Computed values

1. trigonal Te (P3121), +3% uniaxial strain along [1-100]: PBE+D3(BJ) lattice constant a 4.401 Å, lattice constant c 5.919 Å, density 6.522 g/cm³, mean distance to the nearest neighbour 2.907 Å, shortest distance from Te to its first shell of neighbours 2.904 Å, longest distance from Te to its first shell of neighbours 2.914 Å; vs observed: unstrained Te (A8 (Se type), hexagonal, P3121): a = 4.457, c = 5.927 Å (298 K); unstrained Te (hexagonal-rhombohedral, metallic, P3121): density = 6.24 g/cm³